Calculated properties

According to DFT (r2SCAN), a Ga atom (bonded to 5 O; 3.60 Å from the defect) at an O vacancy (charge 0; the missing O was bonded to 2 In, 1 Ga and 1 Zn; nearest metals In at 2.1 Å, Zn at 2.2 Å, In at 2.3 Å, Ga at 2.4 Å and Zn at 3.3 Å) in amorphous InGaZnO4 (remark: such values missed their lab check; a learned potential made the glass) has a C_Q(⁷¹Ga) of -16.2 MHz and an EFG asymmetry parameter η of 0.50.